Simulation summary

DFT (r2SCAN) gives ScMg2Zr2 (I4/mmm) a mean atomic volume of 23 A^3/atom.
DFT (r2SCAN) predicts that potassium plumbate (Cmc2$_{1}$) (remark: or more) has a largest principal effective mass of holes of 50 mₑ.